First-principles data

r2SCAN+rVV10 run on freestanding (001)-oriented monoclinic HfO2 (P21/c) thin film with a thickness of 2 cation layers, H2O uptake: 2 per 26 Å² per face (remark: this method missed its lab check; the bare film is only metastable) finished: energy change from the bare film (per H2O taken up, negative if favorable) = -1.885 eV
hybrid DFT (HSE06) run on HfSiO4 (hafnium silicate) in I41/amd, tetragonal, interstitial helium atom, in the most stable geometry along its diffusion pathway (remark: not checked against measurements) finished: lowest principal value of the elastic dipole (positive if it expands the crystal) (charge 0) = 0.6 eV, middle principal value of the elastic dipole (positive if it expands the crystal) (charge 0) = 2.3 eV, highest principal value of the elastic dipole (positive if it expands the crystal) (charge 0) = 6.5 eV